DFT results

With optB86b-vdW+SOC, we obtain for NiO4Pd2 (Cmmm, orthorhombic) (remark: doubtful: it includes the strain energy of another functional's geometry) an energy of mixing ΔE_mix (reference states: Ni3O4 and Pd3O4, both in space group Cmmm) of -30.74 meV atom⁻¹.